With EAM (force field), we obtain for intermetallic Co2PtNi in I4/mmm (biaxially strained by -3% in the (100) plane, cell otherwise fixed) (remark: without LO-TO splitting) a highest optical phonon frequency at Γ of 316 cm⁻¹.
With r²SCAN, we obtain for the ruthenium germanide Ru2Ge3 in P-4c2 (3 GPa) (remark: without LO-TO splitting) a highest optical phonon frequency at Γ of 334 cm⁻¹.